Computed values

tetragonal LaPd$_{2}$Al$_{2}$ (P4/nmm) was studied in r2SCAN+rVV10, where its mean atomic volume equals 20 Å³/atom.